DFT results

Compound, Symmetry, System, Theory, Remark, Result
B1 MgO, -, "H–N complex (H_i–N_O), charge +1, spin 1/2, about Cs symmetry, nucleus: O with 6 Mg at 2.05 to 2.12 Å, 2.99 Å from the atom with the most spin, mean of 2 alike", r²SCAN on HSE06 geometries, -, quadrupole coupling eQVzz/h of ¹⁷O -0.24 MHz; net spin on the atom (in its Voronoi cell) 0.013 electrons
θ-Al2O3, -, "vacancy–Mg complex (V_Al–Mg_Al), charge -1, spin 3/2, on the Al site with 4 O at a mean 1.77 Å and the Al site with 6 O at a mean 1.93 Å, about Cs symmetry, nucleus: O with 2 Al at 1.90 Å, with the most spin", r²SCAN on HSE06 geometries, the ground state is unsure, quadrupole coupling eQVzz/h of ¹⁷O -14.9 MHz; net spin on the atom (in its Voronoi cell) 0.868 electrons
monoclinic Ga2O3, -, "Si–Ca complex (Si_Ga–Ca_Ga), charge +1, spin 1/2, on the Ga site with 4 O at a mean 1.84 Å and the Ga site with 6 O at a mean 2.00 Å, about C1 symmetry, nucleus: O with 3 Ga at 1.84 to 1.96 Å, 2.84 Å from the atom with the most spin", r²SCAN on HSE06 geometries, -, quadrupole coupling eQVzz/h of ¹⁷O 3.77 MHz; net spin on the atom (in its Voronoi cell) 0.077 electrons
monoclinic HfO2, -, "Ta–Ca complex (Ta_Hf–Ca_Hf), charge -2, spin 1/2, about C1 symmetry, nucleus: O with 1 Ta at 2.04 Å and 2 Hf at 2.06 to 2.12 Å, 2.04 Å from the atom with the most spin", DD-PBE0 on HSE06 geometries, "the sign means little, as η is near 1", quadrupole coupling eQVzz/h of ¹⁷O -1.68 MHz
rutile GeO2, P42/mnm, "Rh on Ge's site, charge 0, spin 1/2, about D2h symmetry, nucleus: O with 2 Ge at 1.86 to 1.89 Å and 1 Rh at 1.95 Å, 1.95 Å from the atom with the most spin, mean of 4 alike", r²SCAN on HSE06 geometries, -, quadrupole coupling eQVzz/h of ¹⁷O 7.88 MHz; net spin on the atom (in its Voronoi cell) 0.040 electrons
ordered Hf0.5Zr0.5O2, No. 7, "Sc substituting for Hf (Sc_Hf), polar orthorhombic phase, Hf and Zr in alternate (001) planes, charge 0, spin 1/2, about C1 symmetry, nucleus: O with 1 Hf at 2.02 Å, 1 Zr at 2.12 Å and 1 Sc at 2.16 Å, 2.69 Å from the atom with the most spin", r²SCAN on HSE06 geometries, "a lower, rearranged state exists; the sign means little, as η is near 1", quadrupole coupling eQVzz/h of ¹⁷O -0.66 MHz
HfSiO4, I41/amd, "Sb on Hf's site, charge 0, spin 1/2, about D2d symmetry, nucleus: O with 1 Si at 1.63 Å, 1 Sb at 2.15 Å and 1 Hf at 2.23 Å, 2.15 Å from the atom with the most spin, mean of 4 alike", r²SCAN on HSE06 geometries, "this charge is never the stable one; the sign means little, as η is near 1", quadrupole coupling eQVzz/h of ¹⁷O 3.89 MHz
monoclinic ZrO2, No. 14, "Ti–Sc complex (Ti_Zr–Sc_Zr), charge 0, spin 1/2, about C1 symmetry, nucleus: O with 3 Zr at 2.04 to 2.18 Å, 2.9 Å from the atom with the most spin", r²SCAN on HSE06 geometries, "a lower, rearranged state exists", quadrupole coupling eQVzz/h of ¹⁷O -0.99 MHz; net spin on the atom (in its Voronoi cell) 0.037 electrons
α-quartz SiO2, -, "F–S complex (F_i–S_O), charge 0, spin 1/2, about C1 symmetry, nucleus: O with 2 Si at 1.61 to 1.62 Å, 2.88 Å from the atom with the most spin", r²SCAN on HSE06 geometries, -, quadrupole coupling eQVzz/h of ¹⁷O -5.19 MHz; net spin on the atom (in its Voronoi cell) 0.029 electrons
ZrSiO4, I41/amd, "La on Zr's site, charge +1, spin 1, about C1 symmetry, nucleus: O with 1 Si at 1.66 Å and 2 Zr at 2.20 to 2.30 Å, 2.26 Å from the atom with the most spin", r²SCAN on HSE06 geometries, "the defect's images may have set the spin's place; the sign means little, as η is near 1", quadrupole coupling eQVzz/h of ¹⁷O 3.82 MHz
rutile TiO2, -, "Ag substituting for Ti (Ag_Ti), charge -2, spin 1/2, about C2h symmetry, nucleus: O with 2 Ti at 1.81 to 1.85 Å and 1 Ag at 2.30 Å, 2.3 Å from the atom with the most spin, mean of 2 alike", r²SCAN on HSE06 geometries, "the sign means little, as η is near 1", quadrupole coupling eQVzz/h of ¹⁷O 1.03 MHz
rutile SnO2, P42/mnm, "N on O's site next to N on O's site, charge -1, spin 1/2, about Cs symmetry, nucleus: O with 3 Sn at 2.06 to 2.07 Å, 2.95 Å from the atom with the most spin, mean of 2 alike", r²SCAN on HSE06 geometries, -, quadrupole coupling eQVzz/h of ¹⁷O 6.26 MHz; net spin on the atom (in its Voronoi cell) 0.013 electrons